[r2SCAN+rVV10] Sr5Bi2Te2 (strontium bismuth telluride) in P2_1/c: elastic shear modulus = 18 GPa, elastic modulus (E) = 45 GPa
[r²SCAN] ScTiC2 (scandium titanium carbide) in R-3m: elastic shear modulus = 123 GPa, elastic modulus (E) = 307 GPa
[r²SCAN] NiAs-type PtSb in P6_3/mmc: elastic shear modulus = 33 GPa, elastic modulus (E) = 92 GPa
[r²SCAN] Nb10Zn2C7 in Pm: elastic shear modulus = 126 GPa, elastic modulus (E) = 314 GPa
[r²SCAN] Sm2YAu3Sb4 (samarium yttrium gold antimonide) in R-3m: elastic shear modulus = 23 GPa, elastic modulus (E) = 62 GPa
[PBEsol] intermetallic NiPt2 in P-3m1: elastic shear modulus = 96 GPa, elastic modulus (E) = 258 GPa
[r2SCAN+rVV10] GdAgMg8Hg22Te32 in Cm: elastic shear modulus = 12 GPa, elastic modulus (E) = 33 GPa
[r2SCAN+rVV10] TcB3O8 in P2_1: elastic shear modulus = 13 GPa, elastic modulus (E) = 32 GPa
[r²SCAN] Ge3SiO8 in P-42_1m: elastic shear modulus = 165 GPa, elastic modulus (E) = 409 GPa
[r2SCAN+rVV10] AlTi2Se4 (aluminum titanium selenide) in Fd-3m: elastic shear modulus = 34 GPa, elastic modulus (E) = 89 GPa
[r²SCAN] NaC6 (sodium carbide) in P6/mmm: elastic shear modulus = 93 GPa, elastic modulus (E) = 226 GPa
[r2SCAN+U] Ca3Fe2Hf2SiO12 in I4_1/acd: elastic shear modulus = 68 GPa, elastic modulus (E) = 174 GPa